Simulation summary

1. a-InGaZnO (In:Ga:Zn = 3:1:2), O atom (neighbours Zn at 2.02 Å (which has 4 O), In at 2.15 Å (5 O), In at 2.17 Å (6 O), Zn at 2.23 Å (5 O); 3.23 Å from the defect) at an O vacancy holding one H (charge +1; as H on metal; the missing O was bonded to 2 In and 2 Zn; nearest metals Zn at 1.8 Å, In at 2.1 Å, In at 2.5 Å, Zn at 2.6 Å and In at 3.1 Å): r2SCAN (remark: such values missed their lab check; a learned potential made the glass) quadrupole coupling C_Q of ¹⁷O 3.95 MHz, field-gradient asymmetry η 0.29
2. amorphous InGaO_x (In/Ga = 1/1), O atom (bonded to 1 In and 2 Ga; to 2 In and 2 Ga without the defect; 3.60 Å from the defect) at interstitial H (charge -1; as a hydroxyl; nearest metals Ga at 2.4 Å, In at 2.6 Å, In at 2.7 Å, Ga at 2.8 Å and Ga at 2.9 Å): LAK on r²SCAN geometries (remark: such values missed their lab check; a learned potential made the glass; the structure isn't a minimum in HSE06; metals trap two of the electrons, and in HSE06 such forms are almost never as stable as charge +1; includes a lasting rearrangement of the glass) quadrupole coupling C_Q of ¹⁷O 4.54 MHz
3. amorphous InZnO_x (In/Zn = 1/1), O atom (neighbours Zn at 2.05 Å (which has 4 O), Zn at 2.07 Å (4 O), In at 2.26 Å (6 O), In at 2.37 Å (6 O); 3.35 Å from the defect) at an O vacancy holding one H (charge -1; as H on metal; the missing O was bonded to 4 In; nearest metals In at 1.9 Å, In at 2.1 Å, In at 2.3 Å, In at 2.6 Å and Zn at 3.1 Å): HSE06 on r²SCAN geometries (remark: such values missed their lab check; a learned potential made the glass; it may ionize in a larger cell; metals trap two of the electrons, and in HSE06 such forms are almost never as stable as charge +1) quadrupole coupling C_Q of ¹⁷O 3.23 MHz, field-gradient asymmetry η 0.67
4. amorphous In-Ga-Zn oxide (In:Ga:Zn = 2:1:1), O atom (bonded to 2 In and 1 Ga; 2.81 Å from the defect) at an O vacancy (charge +2; the missing O was bonded to 3 In and 1 Zn; nearest metals In at 2.2 Å, In at 2.2 Å, In at 2.4 Å, Zn at 2.9 Å and In at 3.6 Å): r2SCAN (remark: such values missed their lab check; a learned potential made the glass; includes a lasting rearrangement of the glass) quadrupole coupling C_Q of ¹⁷O 4.24 MHz, field-gradient asymmetry η 0.43